| Compound | Symmetry | System | Method | Remark | Result |
|---|---|---|---|---|---|
| Fr2VOF5 | I4mm | - | HSE06 | - | ΔHf -2.9 eV/atom |
| Cr3Si-type Ti₃Pt | - | - | PBEsol+DMFT | - | max. long-lived d moment (PM state) 0.194 μB; maximum short-time (τ = 0) d-shell moment 1.641 μB |
| NbMo₄ intermetallic | Fmmm, No. 69 | - | r2SCAN | - | volume 16 Å^3/atom |
| CoIrRu₁₆ intermetallic | C2/m, No. 12 | - | WC | - | calculated band gap 0.0 eV |
| Rb₄Li₄SeSTe₂ | I4mm, No. 107 | - | r2SCAN | - | arithmetic mean of the Voigt and Reuss shear moduli 12.71 GPa; Hill-averaged Young's modulus 31.94 GPa; highest Gamma-point phonon wavenumber of the calculated cell 373.8 1/cm; ΔE_mix vs. P4mm Rb₂Li₂SeTe and P4mm Rb₂Li₂STe -0.169 meV per atom; VRH Poisson's ratio 0.256; longitudinal sound velocity vl (polycrystalline) 3.314 km/s |
| TaAl intermetallic | I4₁/amd, No. 141 | (001) facet, t_film = 10.7 Å | HSE03 | - | DOS within ~0.2 eV of EF 0.458 states/eV per atom |
| SnAsTe3 | - | Pb substituting for As in a sheet, 1 in 7 | LDA | doubtful: the cells may differ in a second way, such as a distortion that only some of them made, so their differences needn't come from the stated change | DOS within ~0.4 eV of EF 0.443 states/eV per atom |
| Ti₂MoAl intermetallic | P4/mmm, No. 123 | (110) facet, t_film = 11.4 Å | rev-vdW-DF2 | - | work function φ 4.7 eV |